Calculated properties

- amorphous Si3N4 with 4.3 NH2 and 4.3 NH per 100 Å² of surface, reaction Mo(MeCp)(CO)2(NO) → Mo(MeCp)(CO)(NO)* + CO (Mo(MeCp)(CO)2(NO) = dicarbonyl(methylcyclopentadienyl)(nitrosyl)molybdenum) at a full inhibitor layer of acetylacetone (enol) (bound by Hacac + NH2* → C5H7O2* + NH3; 3.4 per nm²), lateral cell area 1.16 nm², under 10 Pa of gas: transition-state theory on HSE06-D3(BJ)//r2SCAN+rVV10 (remark: not checked against measurements; from a constrained structure, not a true saddle; its edge-sharing tetrahedra may be unusually reactive; one patch of a glass that a learned potential made; the final products' energy is unknown; the slab has a lower form; with estimated vibrations) log10 of the site-normalized net reaction rate in s⁻¹ at 150 °C, with competing channels neglected -52.5, log10 of the site-normalized net reaction rate in s⁻¹ at 250 °C, with competing channels neglected -42.8, log10 of the site-normalized net reaction rate in s⁻¹ at 350 °C, with competing channels neglected -36.2
- reaction [SnCl2(H2O)4]²⁺(aq) + Cl⁻(aq) ⇌ [SnCl3(H2O)3]⁺(aq) + H2O: r2SCAN-D4/SMD//B3LYP-D4 with 12 explicit outer waters (remark: the same calculation in ωB97M-V/SMD missed its lab check; the method's mean absolute error on like measurements is 1.9 log units) common logarithm of the equilibrium binding constant at 25 °C 2.8